First-principles data

Calculations on a (11-20)-oriented surface of Cu1 Ru3 Ta2 Ti2 (R3m, no. 160) (thickness t = 6.6 Å) with DFT-r2SCAN yield an E_surf of 2.30 J/m2.
Calculations on the (100) surface of Sr2Ti2AsSbOF2 (I4mm) (6.1 Å film) with HISS+SOC yield a calculated energy gap of 0.00 eV.
Calculations on a neutral Se vacancy (site 1 of 2) in a sheet of Mo2SSe2Te (36-atom cell) with HISS yield a calculated maximum bandgap in the neighbourhood of the Fermi energy of 1.350 eV and a calculated energy gap between occupied and unoccupied states of 1.350 eV.
Calculations on LuSc3Nb4Si4 (I4mm) with PET-MAD-S 1.6 (machine-learned potential) yield an average volume per atom of 18.8 A^3/atom.
With MN15-L, we obtain for a neutral Ag-on-Zn antisite (14-fold site) in AgCu2Zn3 (P4/mmm) (24-atom cell) (remark: doubtful) an average DOS within approximately ±0.4 eV of the Fermi level of 0.233 states/eV per atom.
Calculations on a (100)-oriented surface of Al3 As3 In2 P2 (C2, no. 5) (thickness t = 13.6 Å) with DFT-r2SCAN yield an E_vac − E_VBM of 4.88 eV.
With GLLB-SC, we obtain for Hf1 S6 Zr1 (Pm, no. 6) a calculated energy gap of 2.09 eV.
Calculations on a (110)-oriented surface of Ga1 Pd1 Y2 (P4/mmm, no. 123) (thickness t = 12.4 Å) with DFT (LDA) (remark: doubtful) yield an average DOS within approximately ±0.2 eV of the Fermi level of 0.699 states/eV per atom.
With MACE-MPA-0 (machine-learned potential), we obtain for Co9 Fe2 In1 N3 (P-3m1, no. 164) a ΔEf of 0.04 eV per atom.
Calculations on Pb substituting for Fe in FeAsO4 (Pmn21) (1 in 4) with ωB97X (remark: not the ground state) yield a calculated maximum bandgap in the neighbourhood of the Fermi energy of 4.667 eV, a calculated energy gap between occupied and unoccupied states of 4.667 eV, a M_tot per cell of 14 μ_B and a largest atomic spin magnetic moment of 4.239 μ_B.
With r2SCAN+SOC, we obtain for Cu_i⁰ in Cd2 Hg1 Se3 (Cm, no. 8) (pure-element reservoirs, 30-atom supercell) (remark: doubtful: it includes the strain energy of another functional's geometry) an E_f of 1.56 eV.
Calculations on Ag3 Cu1 Hg2 S4 Se4 Sn2 (P1, no. 1) with DFT-PBEsol yield an average volume per atom of 24.7 A^3/atom.